compound & symmetry & functional & remark & total energy with respect to the WC structure type [meV/atom] \\
\hline
MoP & Fm-3m & LDA (VWN) & doubtful: it includes the strain energy of another functional's geometry & 706.8 \\
δ′-NbN & - & revPBE & doubtful: it includes the strain energy of another functional's geometry & 24.53 \\
VN & No. 189 & PET-OMat-S (machine-learned potential) & - & 224.6 \\
WP & No. 225 & WC & doubtful: it includes the strain energy of another functional's geometry & 822.6 \\
zincblende MoN & - & PET-OMat-S (machine-learned potential) & - & 245.1 \\